Relaxed structures from a DFT study of an O vacancy near the interface of HfO2 on GaAs(110)

They can include metastable forms and reference structures, such as a clean host or a free molecule. Learned potentials proposed many of the starting structures, and made any amorphous part.

A reaction's end (As48Ga48H5Hf39O77, charge +1), relaxed in r2SCAN:
217
Lattice="11.3358 0 0 0 12.0234 0 -0.0142 0.5917 27.5038" pbc="T T T"
As 7.044 0.131 -0.001
Ga 8.213 2.283 0.127
As 1.242 0.124 0.298
As 6.898 4.385 0.299
Ga 2.825 2.069 0.439
As 1.302 4.059 0.431
Ga 8.687 10.394 0.489
Ga 8.499 6.183 0.638
Ga 2.656 10.174 0.576
As 1.282 8.1 0.709
As 7.333 8.337 0.664
Ga 2.614 6.044 0.799
Ga 5.838 0.199 2.21
As 9.812 2.188 2.217
Ga 0.014 0.238 2.408
As 4.286 2.13 2.424
Ga 5.651 4.182 2.43
As 4.305 10.25 2.378
Ga 11.304 4.098 2.481
As 4.308 6.215 2.505
Ga 5.693 8.247 2.52
As 9.944 6.15 2.575
As 9.955 10.261 2.561
Ga 11.248 8.21 2.703
Ga 8.509 2.162 4.332
As 1.427 0.215 4.434
As 7.07 0.176 4.366
As 1.455 4.156 4.441
As 7.072 4.153 4.44
Ga 2.863 10.243 4.413
Ga 2.91 2.165 4.459
Ga 2.849 6.188 4.495
Ga 8.469 6.159 4.527
As 7.095 8.198 4.519
Ga 8.488 10.226 4.516
As 1.463 8.211 4.559
Ga 5.679 0.175 6.392
As 9.924 2.179 6.372
Ga 0.025 4.17 6.447
As 4.247 10.207 6.445
Ga 0.016 0.185 6.461
As 4.26 2.167 6.495
Ga 5.673 4.165 6.467
As 4.268 6.178 6.496
As 9.934 6.176 6.492
Ga 0.01 8.192 6.537
Ga 5.663 8.2 6.505
As 9.938 10.197 6.5
Ga 8.512 2.177 8.393
As 7.112 12.18 8.385
Ga 2.833 2.161 8.497
As 1.434 4.176 8.464
As 7.089 4.171 8.473
Ga 2.85 6.175 8.5
Ga 8.509 6.175 8.491
As 1.439 8.175 8.524
As 7.094 8.188 8.503
Ga 2.832 10.203 8.463
Ga 8.531 10.179 8.512
As 1.399 12.195 8.504
As 9.947 2.199 10.402
Ga 5.688 12.185 10.368
As 4.246 2.144 10.503
Ga 0.045 4.185 10.481
Ga 5.643 4.156 10.468
As 4.273 6.185 10.507
As 9.91 6.158 10.503
Ga 0.024 8.133 10.528
Ga 5.669 8.207 10.501
As 9.963 10.145 10.535
As 4.229 10.196 10.476
Ga 11.329 12.196 10.542
As 7.286 12.181 12.257
Ga 8.503 2.287 12.359
As 1.455 4.137 12.496
As 7.002 4.196 12.51
Ga 8.426 6.177 12.461
As 1.451 8.098 12.546
As 7.005 8.174 12.549
Ga 8.536 10.085 12.531
Ga 2.744 10.185 12.46
Ga 2.902 2.144 12.58
Ga 2.916 6.095 12.551
As 1.398 12.209 12.586
Ga 5.653 12.081 13.945
As 10.143 2.383 14.279
Ga 11.164 8.15 14.38
As 4.096 10.239 14.428
As 9.781 6.132 14.474
Ga 11.175 12.191 14.524
As 4.303 2.029 14.594
Ga 5.623 4.122 14.575
Ga 5.541 8.248 14.561
Ga 0.406 4.541 14.712
As 4.122 6.168 14.73
As 9.828 10.168 14.687
H 9.076 2.189 15.367
O 6.463 11.654 15.611
H 6.435 8.396 15.834
O 7.007 4.098 15.977
O 0.473 7.952 16.325
O 0.167 0.607 16.458
Hf 4.364 11.931 16.625
Hf 8.339 5.567 16.718
Hf 1.776 6.382 16.661
O 8.648 7.922 17.223
O 9.12 3.797 17.298
Hf 10.237 9.054 17.306
Hf 10.414 2.228 17.357
O 6.532 6.261 17.439
Hf 7.237 11.58 17.383
O 3.038 1.183 17.469
O 5.842 1.176 17.491
O 2.75 10.725 17.488
O 8.506 1.284 17.605
Hf 6.936 2.831 17.629
O 2.882 4.911 17.582
O 3.247 7.478 17.577
O 5.38 10.506 17.8
O 9.009 10.653 17.827
O 5.075 3.773 17.852
H 0.673 4.535 17.995
O 0.387 5.48 17.979
Hf 4.67 5.894 18.032
O 0.994 2.691 18.071
Hf 1.298 12.111 18.052
Hf 3.194 3.009 18.351
Hf 3.747 9.295 18.499
O 8.76 5.956 18.713
O 0.099 10.42 18.66
Hf 7.412 7.562 18.916
O 10.815 1.018 19.018
O 10.713 7.885 18.996
O 5.253 7.741 19.205
O 7.287 11.821 19.491
O 7.163 3.233 19.649
Hf 9.356 11.759 19.579
Hf 10.54 5.897 19.689
O 10.473 3.664 19.776
O 7.641 9.275 19.847
O 1.925 0.774 19.92
O 2.171 9.061 19.851
O 4.331 2.164 20.024
O 2.241 3.801 20
O 4.912 5.232 19.979
O 4.204 10.385 20.215
Hf 0.691 2.479 20.399
Hf 0.172 9.126 20.354
Hf 6.289 10.515 20.643
O 7.238 6.827 20.814
O 8.981 1.319 20.934
Hf 8.783 3.455 20.933
Hf 5.531 3.449 20.97
O 0.672 6.399 21.032
O 10.137 10.615 21.034
Hf 3.47 0.611 21.227
O 9.381 5.384 21.238
Hf 5.259 6.802 21.277
O 3.288 7.078 21.442
Hf 2.281 5.181 21.565
O 5.407 12.14 21.605
O 10.055 8.071 21.66
Hf 3.127 9.179 21.747
O 5.293 8.835 21.865
O 0.173 1.32 22.047
O 0.923 3.716 22.104
O 7.221 4.364 22.114
O 4.117 4.302 22.237
O 1.141 8.926 22.217
O 7.543 10.892 22.314
O 2.913 1.887 22.578
Hf 8.152 6.312 22.612
O 3.039 11.081 22.553
O 5.934 2.339 22.706
Hf 9.209 9.61 22.719
Hf 9.679 0.934 22.849
O 9.332 3.033 22.843
Hf 0.198 7.266 23.073
O 5.88 6.525 23.188
O 7.74 8.31 23.322
O 1.784 5.916 23.378
Hf 6.257 12.301 23.397
O 9.981 6.081 23.623
Hf 0.959 2.435 23.735
O 10.045 11.174 23.766
Hf 5.792 8.668 23.915
O 3.533 8.834 23.932
O 7.92 1.163 24.024
Hf 4.234 3.062 23.971
Hf 7.612 3.21 24.02
O 10.255 8.629 24.167
O 5.535 10.624 24.278
O 4.594 0.978 24.491
O 7.807 5.354 24.498
O 10.716 1.474 24.59
Hf 3.409 11.409 24.552
O 1.719 12.473 24.653
O 2.429 3.237 24.83
O 4.015 5.061 24.79
O 0.186 4.247 24.878
O 5.93 3.546 25.019
Hf 5.821 5.698 25.235
O 0.877 7.3 25.161
Hf 2.035 5.272 25.292
O 0.958 9.903 25.316
Hf 9.826 5.11 25.39
Hf 11.303 11.694 25.394
O 5.69 7.643 25.566
Hf 2.546 8.562 25.671
O 8.822 3.393 25.783
Hf 10.722 8.603 26.084
O 3.417 10.34 26.3
O 3.11 6.79 26.417
O 9.736 6.815 26.567
O 10.003 10.459 26.585
H 3.87 2.649 26.79
H 6.41 8.904 26.979

A reaction's end (As48Ga48H5Hf39O77, charge +1), relaxed in r2SCAN:
217
Lattice="11.3358 0 0 0 12.0234 0 -0.0142 0.5917 27.5038" pbc="T T T"
Ga 8.209 2.277 0.116
As 1.248 0.116 0.305
As 6.896 4.378 0.288
Ga 2.829 2.061 0.437
As 1.313 4.05 0.43
Ga 8.689 10.386 0.488
Ga 8.497 6.173 0.631
Ga 2.658 10.163 0.579
As 1.291 8.087 0.717
As 7.335 8.329 0.658
Ga 2.624 6.033 0.799
Ga 5.841 0.198 2.204
As 9.813 2.187 2.205
Ga 0.015 0.239 2.407
As 4.291 2.13 2.421
Ga 5.655 4.183 2.419
As 4.308 10.251 2.377
Ga 11.304 4.098 2.467
As 4.315 6.215 2.504
Ga 5.696 8.248 2.512
As 9.944 6.15 2.567
As 9.957 10.262 2.56
Ga 11.248 8.21 2.698
Ga 8.51 2.169 4.314
As 1.428 0.223 4.433
As 7.073 0.182 4.359
As 1.457 4.164 4.425
As 7.073 4.158 4.43
Ga 2.863 10.25 4.407
Ga 2.911 2.172 4.45
Ga 2.85 6.196 4.487
Ga 8.467 6.165 4.514
As 7.098 8.207 4.511
Ga 8.49 10.233 4.51
As 1.462 8.218 4.554
Ga 5.68 0.187 6.38
As 9.925 2.192 6.352
Ga 0.023 4.185 6.42
As 4.247 10.22 6.438
Ga 0.017 0.199 6.458
As 4.262 2.179 6.486
Ga 5.672 4.179 6.453
As 4.27 6.193 6.488
As 9.932 6.19 6.479
Ga 0.008 8.206 6.527
Ga 5.663 8.216 6.491
As 9.939 10.212 6.495
Ga 8.507 2.196 8.361
As 1.443 4.197 8.426
As 7.108 12.2 8.375
As 1.399 0.19 8.506
Ga 2.835 2.176 8.485
As 7.084 4.19 8.461
Ga 2.852 6.201 8.49
Ga 8.501 6.197 8.471
As 1.438 8.197 8.513
As 7.091 8.214 8.491
Ga 2.832 10.223 8.454
Ga 8.532 10.202 8.502
As 9.949 2.219 10.362
Ga 0.039 4.209 10.414
Ga 5.677 12.206 10.354
As 4.239 2.169 10.498
Ga 5.636 4.187 10.455
As 4.271 6.218 10.501
As 9.916 6.187 10.476
Ga 0.029 8.164 10.516
Ga 5.667 8.239 10.487
As 4.215 10.225 10.473
As 9.966 10.172 10.525
Ga -0.004 12.22 10.548
As 7.264 12.196 12.239
Ga 8.466 2.301 12.278
As 1.518 4.186 12.391
Ga 8.412 6.208 12.411
As 7 4.223 12.488
As 1.455 8.143 12.536
As 7.012 8.21 12.528
Ga 8.546 10.121 12.519
Ga 2.739 10.236 12.469
Ga 2.915 2.14 12.593
Ga 2.953 6.172 12.577
As 1.362 12.249 12.631
Ga 5.656 12.105 13.957
As 10.032 2.335 14.221
Ga 0.032 4.451 14.257
Ga 11.214 8.237 14.397
As 4.108 10.25 14.42
As 9.756 6.236 14.454
Ga 5.559 8.26 14.548
As 4.31 2.062 14.602
Ga 5.633 4.159 14.566
Ga 11.154 12.216 14.625
As 4.151 6.191 14.746
As 9.8 10.196 14.692
H 9.005 2.403 15.331
H 1.087 4.765 15.517
O 6.475 11.656 15.61
H 6.474 8.417 15.804
O 7.004 4.133 15.961
O 0.468 8.025 16.298
O 0.097 0.697 16.512
Hf 4.374 11.908 16.637
Hf 8.332 5.612 16.73
Hf 1.67 6.34 16.785
O 8.657 7.903 17.201
O 9.087 3.823 17.284
Hf 10.246 9.065 17.328
O 6.522 6.283 17.442
Hf 7.244 11.611 17.393
O 3.085 1.166 17.489
O 5.861 1.197 17.471
O 2.743 10.728 17.497
Hf 10.398 2.311 17.617
Hf 6.935 2.861 17.621
O 2.895 4.875 17.56
O 8.531 1.313 17.667
O 3.16 7.44 17.694
O 5.382 10.51 17.805
O 8.994 10.655 17.82
O 5.096 3.785 17.869
O 0.303 5.593 17.92
Hf 4.655 5.897 18.035
Hf 1.298 12.167 18.069
O 1.083 2.47 18.177
Hf 3.201 3.005 18.366
Hf 3.717 9.294 18.519
O 8.743 5.954 18.719
O 0.078 10.406 18.673
Hf 7.424 7.577 18.924
O 10.639 7.915 19.033
O 10.814 0.94 19.123
O 5.267 7.763 19.204
O 7.265 11.805 19.495
O 7.169 3.23 19.65
O 10.442 3.5 19.646
Hf 10.591 5.881 19.581
Hf 9.336 11.697 19.616
O 2.158 9.07 19.876
O 7.686 9.281 19.871
O 1.933 0.689 19.982
O 4.336 2.151 20.034
O 2.246 3.787 20.009
O 4.908 5.238 19.977
O 4.2 10.374 20.228
Hf 0.727 2.421 20.429
Hf 0.163 9.121 20.373
Hf 6.285 10.491 20.651
O 7.247 6.817 20.808
Hf 8.793 3.418 20.927
O 8.952 1.269 20.965
Hf 5.536 3.447 20.965
O 0.674 6.396 20.992
O 10.143 10.59 21.081
Hf 3.489 0.594 21.248
O 9.43 5.312 21.19
Hf 5.262 6.801 21.278
O 3.291 7.073 21.447
Hf 2.267 5.179 21.549
O 5.425 12.117 21.612
O 10.043 8.041 21.694
Hf 3.122 9.168 21.765
O 5.298 8.828 21.871
O 0.17 1.295 22.079
O 0.898 3.706 22.094
O 7.237 4.35 22.104
O 4.115 4.293 22.227
O 1.139 8.914 22.237
O 7.54 10.863 22.332
O 2.897 1.883 22.577
Hf 8.197 6.276 22.566
O 3.055 11.068 22.58
O 5.936 2.329 22.697
Hf 9.204 9.583 22.748
O 9.335 3.008 22.846
Hf 9.674 0.906 22.867
Hf 0.198 7.251 23.075
O 5.877 6.509 23.181
O 7.745 8.271 23.327
O 1.774 5.894 23.369
Hf 6.262 12.283 23.406
O 9.999 6.043 23.607
Hf 0.944 2.434 23.747
O 10.037 11.152 23.798
Hf 5.807 8.656 23.917
O 3.54 8.809 23.938
O 7.916 1.151 24.04
Hf 4.228 3.059 23.957
Hf 7.61 3.199 24.009
O 10.256 8.6 24.189
O 5.538 10.611 24.296
O 4.596 0.974 24.487
O 7.819 5.34 24.474
O 10.713 1.46 24.611
Hf 3.413 11.407 24.57
O 1.721 12.464 24.669
O 2.43 3.229 24.829
O 4.013 5.058 24.779
O 0.185 4.23 24.888
O 5.927 3.541 25.007
Hf 5.827 5.689 25.207
O 0.887 7.281 25.164
Hf 2.037 5.265 25.289
O 0.962 9.887 25.326
Hf 9.82 5.097 25.384
Hf 11.306 11.682 25.406
O 5.697 7.63 25.566
Hf 2.554 8.549 25.671
O 8.817 3.383 25.782
Hf 10.732 8.587 26.098
O 3.422 10.326 26.311
O 3.116 6.779 26.422
O 9.739 6.796 26.568
O 10.011 10.441 26.603
H 3.875 2.637 26.79
H 6.412 8.897 26.972
As 7.032 0.715 27.501

A reaction's end (As48Ga48H5Hf39O77, charge +1), relaxed in r2SCAN:
217
Lattice="11.3358 0 0 0 12.0234 0 -0.0142 0.5917 27.5038" pbc="T T T"
As 7.049 0.124 -0.002
Ga 8.216 2.275 0.126
As 1.247 0.115 0.302
As 6.901 4.377 0.287
Ga 2.828 2.061 0.435
As 1.305 4.048 0.42
Ga 8.692 10.387 0.492
Ga 8.502 6.173 0.631
Ga 2.659 10.162 0.583
As 1.292 8.086 0.712
As 7.338 8.329 0.657
Ga 2.622 6.028 0.796
Ga 5.843 0.199 2.209
As 9.817 2.186 2.214
Ga 0.018 0.237 2.41
As 4.29 2.129 2.42
Ga 5.657 4.18 2.423
As 4.311 10.249 2.379
Ga 11.31 4.097 2.475
As 4.314 6.212 2.503
Ga 5.698 8.245 2.514
As 9.947 6.148 2.568
As 9.96 10.26 2.562
Ga 11.251 8.208 2.701
Ga 8.514 2.168 4.329
As 1.431 0.221 4.435
As 7.075 0.182 4.366
As 1.458 4.162 4.438
As 7.076 4.157 4.433
Ga 2.867 10.249 4.413
Ga 2.914 2.171 4.456
Ga 2.853 6.193 4.494
Ga 8.472 6.163 4.521
As 7.1 8.203 4.512
Ga 8.492 10.23 4.515
As 1.466 8.217 4.557
Ga 5.684 0.188 6.393
As 9.927 2.191 6.37
Ga 0.029 4.183 6.445
As 4.253 10.219 6.442
Ga 0.019 0.198 6.463
As 4.264 2.179 6.493
Ga 5.677 4.177 6.46
As 4.272 6.19 6.495
As 9.937 6.188 6.486
Ga 0.013 8.204 6.534
Ga 5.668 8.212 6.497
As 9.941 10.21 6.499
Ga 8.517 2.195 8.392
As 7.114 12.201 8.391
As 1.404 0.19 8.504
Ga 2.836 2.18 8.494
As 1.439 4.195 8.462
As 7.091 4.189 8.466
Ga 2.853 6.194 8.502
Ga 8.511 6.193 8.484
As 1.442 8.196 8.52
As 7.097 8.208 8.495
Ga 2.836 10.223 8.457
Ga 8.535 10.2 8.512
As 9.963 2.22 10.393
Ga 5.683 12.216 10.372
As 4.238 2.172 10.507
Ga 0.058 4.209 10.485
Ga 5.639 4.181 10.457
As 4.269 6.212 10.514
As 9.921 6.18 10.489
Ga 0.027 8.159 10.522
Ga 5.663 8.234 10.486
As 4.225 10.225 10.473
As 9.97 10.176 10.533
Ga 0.008 12.221 10.549
As 7.269 12.225 12.268
Ga 8.532 2.31 12.353
Ga 8.429 6.207 12.435
As 1.462 4.178 12.511
As 7.03 4.213 12.473
As 1.445 8.127 12.546
As 7.024 8.211 12.513
Ga 8.531 10.137 12.519
Ga 2.726 10.216 12.45
Ga 2.902 2.175 12.595
Ga 2.932 6.128 12.581
As 1.387 12.244 12.616
Ga 5.637 12.112 13.964
As 10.131 2.434 14.286
Ga 11.123 8.231 14.344
As 4.103 10.233 14.4
Ga 5.662 4.147 14.521
As 9.764 6.19 14.462
Ga 5.6 8.273 14.532
As 4.29 2.079 14.622
Ga 11.146 12.25 14.567
Ga 0.357 4.574 14.702
As 4.206 6.195 14.727
As 9.786 10.229 14.686
H 9.074 2.265 15.374
O 6.432 11.629 15.631
H 6.487 8.441 15.805
O 6.993 4.124 15.973
H 3.193 4.449 16.348
O 0.421 8.061 16.295
O 0.109 0.653 16.501
Hf 4.375 11.83 16.624
Hf 8.326 5.593 16.7
Hf 1.528 6.415 16.731
O 2.88 4.691 17.245
O 8.618 7.946 17.208
O 9.101 3.829 17.279
Hf 10.199 9.096 17.319
O 6.507 6.283 17.439
Hf 7.236 11.626 17.401
O 3.088 1.082 17.5
O 5.846 1.199 17.476
Hf 10.427 2.305 17.521
O 2.728 10.659 17.485
O 8.516 1.328 17.639
Hf 6.947 2.847 17.616
O 3.134 7.326 17.723
O 5.376 10.49 17.832
O 8.992 10.689 17.828
O 5.058 3.777 17.877
O 0.401 5.597 18.011
Hf 4.679 5.885 18.014
Hf 1.275 12.123 18.062
O 1.1 2.451 18.159
Hf 3.243 2.863 18.401
Hf 3.692 9.242 18.529
O 8.75 5.966 18.69
O 0.069 10.413 18.685
Hf 7.421 7.58 18.913
O 10.618 7.926 19.023
O 10.803 0.963 19.088
O 5.26 7.752 19.186
O 7.262 11.816 19.498
O 7.165 3.237 19.64
Hf 10.573 5.897 19.601
Hf 9.337 11.722 19.622
O 10.452 3.535 19.651
O 2.269 3.834 19.931
O 2.139 9.041 19.871
O 7.671 9.283 19.862
O 1.944 0.713 19.962
O 4.351 2.124 20.047
O 4.909 5.242 19.963
O 4.174 10.35 20.224
Hf 0.724 2.446 20.385
Hf 0.146 9.116 20.373
Hf 6.269 10.489 20.635
O 7.246 6.818 20.801
Hf 8.796 3.424 20.914
O 8.948 1.282 20.957
Hf 5.546 3.45 20.975
O 0.664 6.41 21.006
O 10.135 10.601 21.081
O 9.416 5.324 21.194
Hf 3.47 0.574 21.264
Hf 5.267 6.8 21.273
O 3.293 7.074 21.434
Hf 2.273 5.189 21.526
O 5.405 12.101 21.612
O 10.034 8.048 21.689
Hf 3.113 9.158 21.769
O 5.296 8.825 21.865
O 0.169 1.314 22.044
O 0.929 3.709 22.058
O 7.23 4.347 22.096
O 4.112 4.29 22.215
O 1.13 8.917 22.236
O 7.529 10.859 22.32
O 2.899 1.881 22.579
Hf 8.187 6.283 22.572
O 3.04 11.059 22.586
O 5.934 2.321 22.69
Hf 9.198 9.589 22.747
O 9.337 3.016 22.835
Hf 9.684 0.913 22.857
Hf 0.197 7.25 23.073
O 5.88 6.505 23.174
O 7.741 8.274 23.327
O 1.783 5.897 23.356
Hf 6.263 12.277 23.399
O 9.993 6.05 23.605
Hf 0.953 2.437 23.723
O 10.035 11.16 23.792
Hf 5.8 8.653 23.914
O 3.538 8.798 23.933
O 7.921 1.148 24.024
Hf 4.232 3.056 23.957
Hf 7.62 3.194 24.011
O 10.254 8.606 24.185
O 5.535 10.609 24.292
O 4.599 0.973 24.485
O 7.819 5.338 24.473
O 10.724 1.466 24.59
Hf 3.414 11.409 24.577
O 1.724 12.47 24.661
O 2.43 3.23 24.818
O 4.019 5.054 24.773
O 0.189 4.233 24.862
O 5.933 3.535 25.001
Hf 5.831 5.684 25.213
O 0.887 7.282 25.156
Hf 2.04 5.266 25.277
O 0.964 9.892 25.319
Hf 9.826 5.096 25.381
Hf 11.309 11.685 25.401
O 5.699 7.625 25.561
Hf 2.552 8.547 25.672
O 8.823 3.381 25.775
Hf 10.73 8.591 26.095
O 3.425 10.323 26.309
O 3.116 6.775 26.414
O 9.742 6.798 26.562
O 10.013 10.445 26.597
H 3.872 2.637 26.783
H 6.416 8.903 26.97

A reaction's end (As48Ga48H5Hf39O77, charge +1), relaxed in HSE06:
217
Lattice="11.3358 0 0 0 12.0234 0 -0.0142 0.5917 27.5038" pbc="T T T"
As 7.047 0.118 -0.001
Ga 8.21 2.273 0.117
As 1.246 0.111 0.306
As 6.9 4.375 0.287
Ga 2.828 2.053 0.437
As 1.318 4.044 0.433
Ga 8.691 10.378 0.479
Ga 8.504 6.167 0.633
Ga 2.659 10.161 0.577
As 1.292 8.082 0.719
As 7.333 8.32 0.659
Ga 2.627 6.028 0.796
Ga 5.844 0.193 2.202
As 9.811 2.183 2.201
Ga 0.011 0.235 2.406
As 4.294 2.123 2.42
Ga 5.656 4.177 2.417
As 4.308 10.248 2.378
Ga 11.306 4.092 2.468
As 4.317 6.212 2.504
Ga 5.697 8.245 2.514
As 9.949 6.144 2.57
As 9.954 10.256 2.557
Ga 11.247 8.207 2.703
Ga 8.512 2.164 4.312
As 1.427 0.219 4.432
As 7.074 0.178 4.358
Ga 2.913 2.167 4.449
As 1.459 4.158 4.424
As 7.074 4.154 4.429
Ga 2.864 10.248 4.405
Ga 2.851 6.191 4.485
Ga 8.468 6.16 4.515
As 7.1 8.203 4.511
Ga 8.491 10.229 4.51
As 1.466 8.215 4.554
Ga 5.682 0.183 6.38
As 9.926 2.188 6.351
Ga 0.025 4.181 6.419
As 4.248 10.218 6.438
Ga 0.018 0.196 6.459
As 4.264 2.175 6.487
Ga 5.675 4.175 6.453
As 4.272 6.189 6.486
As 9.935 6.187 6.479
Ga 0.011 8.202 6.526
Ga 5.664 8.213 6.491
As 9.941 10.209 6.494
Ga 8.51 2.193 8.361
As 1.446 4.194 8.425
As 7.111 12.197 8.375
As 1.399 0.188 8.507
Ga 2.838 2.173 8.486
As 7.087 4.187 8.462
Ga 2.855 6.198 8.488
Ga 8.504 6.194 8.47
As 1.441 8.194 8.513
As 7.094 8.211 8.49
Ga 2.834 10.222 8.454
Ga 8.535 10.2 8.502
As 9.951 2.218 10.362
Ga 0.043 4.207 10.413
Ga 5.68 12.203 10.354
As 4.242 2.167 10.499
Ga 5.638 4.185 10.456
As 4.274 6.216 10.499
As 9.919 6.184 10.476
Ga 0.033 8.16 10.516
Ga 5.668 8.239 10.486
As 4.216 10.225 10.474
As 9.971 10.169 10.525
Ga -0.002 12.219 10.55
As 7.277 12.194 12.234
Ga 8.469 2.304 12.279
As 1.524 4.183 12.388
Ga 8.415 6.208 12.409
As 7 4.224 12.492
As 1.458 8.141 12.536
As 7.013 8.209 12.528
Ga 8.552 10.116 12.52
Ga 2.739 10.235 12.469
Ga 2.918 2.135 12.592
Ga 2.955 6.17 12.572
As 1.361 12.249 12.635
Ga 5.671 12.099 13.954
As 10.036 2.345 14.22
Ga 0.039 4.461 14.253
Ga 11.223 8.243 14.401
As 4.114 10.255 14.416
As 9.76 6.245 14.452
Ga 5.555 8.258 14.545
As 4.321 2.052 14.594
Ga 5.634 4.156 14.572
Ga 11.156 12.226 14.628
As 4.147 6.187 14.741
As 9.807 10.201 14.69
H 9.015 2.418 15.336
H 1.092 4.765 15.524
O 6.462 11.658 15.62
H 6.475 8.404 15.803
O 6.997 4.136 15.972
O 0.469 8.031 16.297
O 0.097 0.714 16.511
Hf 4.373 11.921 16.635
Hf 8.328 5.612 16.732
Hf 1.673 6.35 16.79
O 8.655 7.901 17.202
O 9.071 3.817 17.29
Hf 10.24 9.066 17.33
Hf 7.236 11.609 17.4
O 3.082 1.182 17.483
O 5.864 1.198 17.475
O 6.525 6.283 17.451
O 2.745 10.747 17.5
Hf 10.395 2.313 17.618
Hf 6.933 2.862 17.631
O 2.9 4.885 17.561
O 8.531 1.312 17.676
O 3.168 7.447 17.69
O 5.373 10.518 17.802
O 8.986 10.653 17.82
O 5.094 3.79 17.882
O 0.311 5.61 17.928
Hf 4.655 5.9 18.04
Hf 1.301 12.187 18.069
O 1.08 2.474 18.18
Hf 3.197 3.014 18.371
Hf 3.713 9.305 18.517
O 8.749 5.957 18.712
O 0.066 10.418 18.673
Hf 7.425 7.571 18.922
O 10.641 7.925 19.037
O 10.82 0.951 19.12
O 5.264 7.756 19.206
O 7.272 11.798 19.495
O 10.441 3.507 19.647
Hf 10.592 5.888 19.584
Hf 9.34 11.708 19.608
O 7.165 3.228 19.658
O 2.156 9.086 19.876
O 7.663 9.276 19.865
O 1.937 0.705 19.981
O 4.329 2.161 20.041
O 2.239 3.796 20.008
O 4.9 5.242 19.986
O 4.206 10.367 20.226
Hf 0.725 2.429 20.428
Hf 0.159 9.136 20.374
Hf 6.284 10.492 20.657
O 7.242 6.813 20.806
Hf 8.79 3.421 20.927
O 8.961 1.273 20.963
Hf 5.531 3.454 20.971
O 0.672 6.385 21
O 10.131 10.595 21.076
O 9.419 5.317 21.187
Hf 3.49 0.603 21.251
Hf 5.26 6.814 21.269
O 3.292 7.078 21.449
Hf 2.27 5.177 21.558
O 5.423 12.121 21.609
O 10.054 8.057 21.69
Hf 3.118 9.172 21.765
O 5.29 8.832 21.876
O 0.17 1.305 22.077
O 0.911 3.701 22.098
O 7.234 4.345 22.103
O 4.111 4.286 22.234
O 1.139 8.914 22.231
O 7.531 10.859 22.335
O 2.898 1.881 22.588
Hf 8.186 6.273 22.567
O 3.055 11.074 22.569
O 5.931 2.331 22.704
Hf 9.203 9.587 22.747
O 9.325 3.008 22.845
Hf 9.677 0.916 22.869
Hf 0.192 7.253 23.068
O 5.879 6.517 23.175
O 7.745 8.274 23.32
O 1.771 5.903 23.37
Hf 6.26 12.285 23.404
O 9.988 6.053 23.607
Hf 0.958 2.423 23.744
O 10.033 11.158 23.793
Hf 5.809 8.658 23.914
O 3.535 8.842 23.947
O 7.915 1.153 24.032
Hf 4.228 3.054 23.964
Hf 7.608 3.198 24.012
O 10.254 8.604 24.184
O 5.54 10.614 24.294
O 4.597 0.966 24.482
O 7.815 5.335 24.47
O 10.723 1.457 24.605
Hf 3.421 11.393 24.563
O 1.722 12.448 24.669
O 2.428 3.233 24.831
O 4.011 5.054 24.781
O 0.186 4.24 24.89
O 5.926 3.548 25.006
Hf 5.822 5.69 25.2
O 0.882 7.286 25.161
Hf 2.033 5.264 25.285
O 0.954 9.881 25.335
Hf 9.818 5.1 25.378
Hf 11.307 11.679 25.402
O 5.703 7.63 25.556
Hf 2.544 8.55 25.677
O 8.815 3.389 25.782
Hf 10.731 8.584 26.092
O 3.414 10.325 26.31
O 3.107 6.779 26.417
O 9.737 6.793 26.568
O 10.007 10.438 26.596
H 3.88 2.624 26.789
H 6.415 8.862 26.971
